Calculated properties

With r²SCAN+rVV10, we obtain for the reaction SiH2Cl2(g) + H* → SiH2Cl* + HCl(g) (exchange with a surface group; the two bonds swap partners) at a surface Ge atom on Ge(111):H (surface cell area 1.25 nm²) (remark: not checked against measurements) a pre-reaction adsorption energy, negative when bound of -0.21 eV, a reaction energy with both reactants and products at infinite separation of 0.53 eV, a reaction energy excluding product desorption (separated reactants to adsorbed products) of 0.32 eV and an energy required to desorb the gaseous product of 0.21 eV.

With rev-vdW-DF2//r²SCAN+rVV10, we obtain for the reaction O-H* + P(NMe2)3 → O-P(NMe2)2* + HNMe2 (first ligand exchange) on SiO2(101) surface (α-cristobalite) bearing 4.9 OH/nm² as single silanols (surface cell area 1.63 nm²) (remark: not checked against measurements) a pre-reaction adsorption energy, negative when bound of -0.86 eV, a reaction energy with both reactants and products at infinite separation of -0.82 eV, an energy of the separated products relative to the separated reactants, at the best site found of -0.92 eV, a reaction energy excluding product desorption (separated reactants to adsorbed products) of -0.98 eV and an energy required to desorb the gaseous product of 0.16 eV.

With rev-vdW-DF2//r²SCAN+rVV10, we obtain for the etch step (*Ge)2(*SiH)SiF + HF(g) → (*Ge)2SiF2 + *SiH2 (HF breaking the Si-Si dimer bond; Ge in place of two of the site's Si neighbours) on Si(100)-(2×1):H with one H on each dimer atom (surface unit cell of 1.18 nm²) (remark: not checked against measurements) a binding energy of the reactant on the surface before reaction (negative if bound) of -0.33 eV and a product energy with respect to the separated reactants of -1.43 eV.

Calculations on the etch step (*N)2(*NH)SiCl + H2O(g) → (*N)2(*NH)Si(OH) + HCl(g) (H2O replacing Cl) on β-Si3N4(0001) with a mixed termination of 6.0 NH and 6.0 Cl per nm² (1.50 nm² supercell) with HSE06-D3(BJ)//r²SCAN+rVV10 with a CCSD(T) cluster correction (remark: not checked against measurements) yield an initial-state adsorption energy Ead (negative for binding) of -0.16 eV, an E_rxn (non-interacting products minus non-interacting reactants) of -0.21 eV, a final-state energy relative to the separated reactants (products still adsorbed) of -0.49 eV and an E_des of the gaseous product of 0.28 eV.